Simulation summary

We ran r2SCAN+rVV10 on rescaled PBEsol geometries on the (5 5 3) face of titanium(III) nitride (TiN) (space group No. 225) (unreconstructed step, vicinal (111) with Ti-terminated terraces, second-lowest-energy edge in PBEsol at midway chemical potentials, least-coordinated atom Ti (2 neighbours), 0.33 N atoms per period missing compared with bulk and terraces) (remark: not checked against measurements; run without spin, though a magnetic state lies lower) and found that its work function φ is 4.26 eV. Experimentally, TiN (Fm-3m) has a work function of 4.7 eV.